| compound | system | method | remark | result |
|---|---|---|---|---|
| BMe3 adsorbed on bare Ge(100), with buckled dimers (p(2×2)) | coverage 0.78 × 10¹⁴ cm⁻², molecular state | ωB97M-V//r2SCAN+rVV10 | the same calculation in r2SCAN+rVV10 missed its lab check | adsorption energy (negative if bound) -0.47 eV |
| SiH3(NMe2) adsorbed on aminated monoclinic HfO2(001), with 3.8 bridging NH2 and 3.8 bridging OH per nm² | coverage 0.95 per nm², intact | rev-vdW-DF2//r2SCAN+rVV10 | not checked against measurements; the surface is metastable, as it has a lower form | adsorption energy (negative if bound) -0.48 eV |
| atomic O adsorbed on α-cristobalite SiO2(101) with 4.9 NH2 per nm² | θ = 0.61 nm⁻² | RPBE-D3//r2SCAN+rVV10 | not checked against measurements; the surface is metastable, as it has a lower form; at best metastable, as a reacted form is lower in r2SCAN+rVV10 | adsorption energy (negative if bound) -2.06 eV; adsorption energy (against half a free O2 molecule) 0.84 eV |
| NH3 on clean Si0.5Ge0.5(100)-p(2×2) with buckled dimers | coverage 0.82 × 10¹⁴ cm⁻², molecular state | HSE06-D3//r2SCAN+rVV10 | the same calculation in r2SCAN+rVV10 missed its lab check; one random arrangement of the alloy | adsorption energy (negative if bound) -1.57 eV |